{"compound": "Ga3P2As", "space_group": "No. 44", "system": "neutral antisite Ga on the As sublattice (Ga_As), supercell size: 30 atoms, reference: pure elements", "method": "DFT (PBEsol)", "formation energy E_f [eV]": 2.3}
{"compound": "Hf4Ti3IrSi8", "space_group": "No. 6", "system": "neutral vacancy on the Si sublattice (V_Si) (site 6 of 8), supercell size: 32 atoms, reference: pure elements", "method": "DFT (PBEsol)", "formation energy E_f [eV]": 1.7}
{"compound": "Be5Pd", "space_group": "No. 8", "system": "neutral vacancy on the Be sublattice (V_Be) (site 3 of 3), Pd-rich chemical potentials, 36 atoms per supercell, biaxial ε∥ = -0.5% in (110)", "method": "DFT (PBE)", "formation energy E_f [eV]": 1.2}
{"compound": "normal spinel magnesium indate", "system": "neutral vacancy on the Mg sublattice (V_Mg), supercell size: 28 atoms, reference: pure elements", "method": "MACE-MPA-0 (machine-learned potential)", "formation energy E_f [eV]": 8.1}
{"compound": "WVN2", "space_group": "P63/mmc", "system": "neutral N vacancy, 32-atom cell, from the pure elements", "method": "DFT (PBEsol)", "remark": "doubtful: it includes the strain energy of another functional's geometry", "formation energy E_f [eV]": 3.5}
{"compound": "molybdenum mononitride (MoN)", "space_group": "No. 194", "system": "neutral vacancy on the N sublattice (V_N), molybdenum-rich, 32 atoms/cell", "method": "PBE+rVV10L", "remark": "doubtful: it includes the strain energy of another functional's geometry", "formation energy E_f [eV]": 0.4}
{"compound": "AlGaN2", "space_group": "No. 166", "system": "neutral vacancy on the Ga sublattice (V_Ga), supercell size: 28 atoms, reference: pure elements", "method": "DFT (PBE)", "formation energy E_f [eV]": 4.2}
{"compound": "yttrium hexaboride (YB6)", "space_group": "No. 221", "system": "neutral native Y interstitial (Y_i), yttrium-rich, 28 atoms/cell", "method": "r2SCAN meta-GGA", "remark": "doubtful", "formation energy E_f [eV]": 5.0}
{"compound": "Hf4ZrCN4", "space_group": "Cm", "system": "neutral N vacancy (site 3 of 4), 30-atom cell, from the pure elements", "method": "DFT (PBEsol)", "formation energy E_f [eV]": 3.5}
{"compound": "VNbC2", "space_group": "No. 187", "system": "neutral vacancy on the Nb sublattice (v_Nb), supercell size: 36 atoms, reference: pure elements", "method": "r2SCAN meta-GGA", "remark": "doubtful: it includes the strain energy of another functional's geometry", "formation energy E_f [eV]": 3.9}
{"compound": "In3Al2P4As", "space_group": "No. 8", "system": "neutral native P interstitial (P_i), supercell size: 30 atoms, reference: pure elements", "method": "revPBE+D3(BJ)", "remark": "doubtful: it includes the strain energy of another functional's geometry", "formation energy E_f [eV]": 3.1}
{"compound": "WMoS4", "system": "neutral antisite Mo on the W sublattice (Mo_W) in a sheet, supercell size: 36 atoms, reference: pure elements", "method": "MACE-MPA-0 (machine-learned potential)", "formation energy E_f [eV]": -0.1}
{"compound": "Ta2WMoP4", "space_group": "No. 38", "system": "neutral vacancy on the P sublattice (V_P) (next to 1 Mo, 4 Ta and 1 W), supercell size: 24 atoms, reference: pure elements", "method": "DFT (PBE)", "remark": "doubtful: it includes the strain energy of another functional's geometry", "formation energy E_f [eV]": 3.8}
{"compound": "Tl2ZnGeSe4", "space_group": "No. 121", "system": "neutral vacancy on the Ge sublattice (V_Ge), supercell size: 32 atoms, reference: pure elements", "method": "MACE-MPA-0 (machine-learned potential)", "formation energy E_f [eV]": 3.5}
{"compound": "Chevrel-phase Mo6SnS8", "system": "neutral vacancy on the S sublattice (V_S) (3-fold site), supercell size: 30 atoms, reference: pure elements", "method": "PET-MAD-S 1.6 (machine-learned potential)", "formation energy E_f [eV]": 2.5}
{"compound": "Cd2Zn3S5", "space_group": "No. 8", "system": "neutral vacancy on the Zn sublattice (V_Zn) (site 3 of 3), supercell size: 30 atoms, reference: pure elements", "method": "DFT-LDA", "remark": "doubtful: it includes the strain energy of another functional's geometry", "formation energy E_f [eV]": 4.1}
{"compound": "WMo", "space_group": "C2/m", "system": "neutral W vacancy (next to 2 Mo and 6 W), 24-atom cell, Mo-rich", "method": "r²SCAN+SOC", "remark": "doubtful: it includes the strain energy of another functional's geometry", "formation energy E_f [eV]": 3.5}
{"compound": "C15 Au2Pb", "system": "neutral vacancy on the Au sublattice (V_Au), lead-rich, 24 atoms/cell", "method": "DFT (PBE)", "formation energy E_f [eV]": 0.5}
{"compound": "MnP-type platinum monosilicide", "system": "neutral vacancy on the Pt sublattice (V_Pt), silicon-rich, 32 atoms/cell", "method": "DFT (PBEsol)", "formation energy E_f [eV]": 0.3}
{"compound": "Ta2NbC3", "space_group": "No. 164", "system": "neutral N in an interstitial position (N_i), supercell size: 24 atoms, reference: pure elements", "method": "DFT-LDA", "remark": "doubtful: it includes the strain energy of another functional's geometry", "formation energy E_f [eV]": 3.1}
{"compound": "TiSn2Se6", "space_group": "P-3m1", "system": "neutral Sn-on-Ti antisite, 36-atom cell, from the pure elements", "method": "vdW-DF-cx", "remark": "doubtful: it includes the strain energy of another functional's geometry", "formation energy E_f [eV]": 2.5}
{"compound": "Ru2RhNiAl4", "space_group": "No. 25", "system": "neutral vacancy on the Rh sublattice (V_Rh), supercell size: 32 atoms, reference: pure elements", "method": "MACE-MPA-0 (machine-learned potential)", "formation energy E_f [eV]": 2.3}
{"compound": "GaSc5N6", "space_group": "No. 187", "system": "neutral vacancy on the Sc sublattice (V_Sc) (site 3 of 3), supercell size: 36 atoms, reference: pure elements", "method": "optB88-vdW", "remark": "doubtful: it includes the strain energy of another functional's geometry", "formation energy E_f [eV]": 10.1}
{"compound": "Ti4C3", "space_group": "No. 12", "system": "neutral vacancy on the C sublattice (V_C) (5-fold site), Ti-rich chemical potentials, 28 atoms per supercell, biaxial ε∥ = +3% in (10-10)", "method": "DFT (PBEsol)", "formation energy E_f [eV]": 0.7}